Simulation summary

* InP (F-43m) with Si on 3.12% of the P sites (6.1×10²⁰ cm⁻³), periodic array of neutral dopants, at the undoped r2SCAN+rVV10 lattice, no spin-orbit coupling: HSE06 on r2SCAN geometries (remark: not checked against measurements) band velocity relative to the undoped band's (corrected for the array's band folding, at the Fermi surface) 1, spectral weight kept by the unfolded band (at the Fermi surface) 77 %, share of the band on Si (at the Fermi surface) 7.6 %, share of the band on the replaced atom before doping (at the Fermi surface) 2.3 %
* heavily doped InAs (F-43m) with 3.12% substitution of As by S ([S] = 5.6×10²⁰ cm⁻³), periodic array of neutral dopants, at the undoped r2SCAN+rVV10 lattice, no spin-orbit coupling: DFT (r2SCAN) (remark: not checked against measurements) band velocity relative to the undoped band's (corrected for the array's band folding, at the Fermi surface) 0.98, spectral weight kept by the unfolded band (at the Fermi surface) 91 %, share of the band on S (at the Fermi surface) 1.7 %, share of the band on the replaced atom before doping (at the Fermi surface) 1.1 %
* SiC (polytype 3C, space group F-43m, dopant As, C-site dopant occupancy 6.25%, concentration 3.0×10²¹ cm⁻³), periodic array of neutral dopants, at the undoped r2SCAN lattice, no spin-orbit coupling: TASK on r2SCAN geometries (remark: not checked against measurements) band velocity relative to the undoped band's (corrected for the array's band folding, at the Fermi surface) 1.03, spectral weight kept by the unfolded band (at the Fermi surface) 79 %, share of the band on As (at the Fermi surface) 4.9 %, share of the band on the replaced atom before doping (at the Fermi surface) 1.6 %
* ZnO:Zr (P63mc, [Zr] = 2.6×10²¹ cm⁻³, 6.25% of Zn sites), periodic array of neutral dopants, at the undoped r2SCAN lattice, no spin-orbit coupling: TASK on r2SCAN geometries (remark: not checked against measurements) band velocity relative to the undoped band's (corrected for the array's band folding, at the Fermi surface) 0.94, spectral weight kept by the unfolded band (at the Fermi surface) 84 %, share of the band on Zr (at the Fermi surface) 6.8 %, share of the band on the replaced atom before doping (at the Fermi surface) 2.6 %
* InGaZnO₄ (R3m) containing 1.4×10²¹ cm⁻³ of W_In defects (11.1% of In sites), crystal with Ga and Zn in separate layers, periodic array of neutral dopants, at the undoped r2SCAN lattice, site symmetry m, no spin-orbit coupling: LAK on r2SCAN geometries (remark: not checked against measurements; the mass is rough, as the band is strongly mixed; dopant states pin the Fermi level, so the carrier count is an estimate) band velocity relative to the undoped band's (corrected for the array's band folding, conduction band, at the level that 0.5 electrons per dopant would reach) 0.89
* heavily doped InP (F-43m) with 3.7% substitution of In by Si ([Si] = 7.3×10²⁰ cm⁻³), periodic array of neutral dopants, at the undoped r2SCAN+rVV10 lattice, no spin-orbit coupling: DFT (r2SCAN) (remark: not checked against measurements; the band is ill-defined at some k-points) band velocity relative to the undoped band's (corrected for the array's band folding, at the Fermi surface) 1.06, spectral weight kept by the unfolded band (at the Fermi surface) 81 %, share of the band on Si (at the Fermi surface) 7.4 %, share of the band on the replaced atom before doping (at the Fermi surface) 2.3 %
* 3C polytype of SiC (F-43m) in which aluminum substitutes for 1.56% of the carbon atoms (7.6×10²⁰ dopants per cm³), periodic array of neutral dopants, at the undoped r2SCAN lattice, no spin-orbit coupling: LAK on r2SCAN geometries (remark: not checked against measurements) band velocity relative to the undoped band's (corrected for the array's band folding, valence band, at the level that one hole per dopant would reach) 0.86, spectral weight kept by the unfolded band (valence band, at the level that one hole per dopant would reach) 80 %, share of the band on Al (valence band, at the level that one hole per dopant would reach) 0.5 %, share of the band on the replaced atom before doping (valence band, at the level that one hole per dopant would reach) 1.1 %